Calculated properties

- orthorhombic KCaH3 (0 1 0) in No. 62: DFT (r2SCAN) specific surface energy 0.38 J/m²
- orthorhombic Cs3AsTe4 (1 0 1) in No. 62: r2SCAN+rVV10 specific surface energy 0.28 J/m²